First-principles data

AlSrRbF6 (I-4)
functional: HSE
net moment: 0.00 μB per atom

UCa4O5 (I4/m)
functional: r2SCAN+U
net moment: 0.00 μB per atom

Li3BN2 (C2/c)
functional: r2SCAN+rVV10
net moment: 0.00 μB per atom

In2Au7Y3 (P-3m1)
functional: r²SCAN
net moment: 0.00 μB per atom

LaTb3O6 (R3)
functional: r²SCAN
remark: 4f moments left out
net moment: 0.00 μB per atom

Al6Ni3Si (Fmm2)
functional: r²SCAN
net moment: 0.00 μB per atom

KDyC2O6 (C2/c)
functional: PBE0
remark: 4f moments left out
net moment: 0.00 μB per atom

CoV2O5H (Cc)
functional: r²SCAN
net moment: 0.00 μB per atom

Au3BiI6 (P-31m)
functional: r2SCAN+rVV10
net moment: 0.00 μB per atom

AlLu3O6 (Cmc21)
functional: r²SCAN
net moment: 0.00 μB per atom

EuRh5InAs2 (P4/mmm)
functional: r²SCAN
net moment: 0.69 μB per atom

EuLi2BO4 (I-42m)
functional: r²SCAN
net moment: 0.75 μB per atom

KZn4As3 (Cmcm)
functional: r²SCAN
net moment: 0.00 μB per atom

Fe4LuSi2 (Cmmm)
functional: r²SCAN
net moment: 1.28 μB per atom

Fe5Si2P (I4/mcm)
functional: r²SCAN
net moment: 1.30 μB per atom

Co7FeMn4Si4 (Amm2)
functional: r²SCAN
net moment: 1.19 μB per atom

FeMn2OF5 (Cm)
functional: r2SCAN+rVV10
net moment: 0.56 μB per atom

Ga2Rh2La (P4/nmm)
functional: r2SCAN+rVV10
net moment: 0.00 μB per atom

TaO2Cl (P21/c)
functional: r²SCAN
net moment: 0.00 μB per atom

KNa2CuGe4 (Pmmn)
functional: GGA-PBE
net moment: 0.00 μB per atom

Ni3Li5O8 (Cm)
functional: HSE
net moment: 0.00 μB per atom

V3Rb2Cs2F10 (I4/mmm)
functional: r2SCAN+U
net moment: 0.00 μB per atom

FeNiP (Pnma)
functional: r²SCAN
net moment: 0.00 μB per atom

ZnBaSb2 (I4/mmm)
functional: GGA-PBE
net moment: 0.00 μB per atom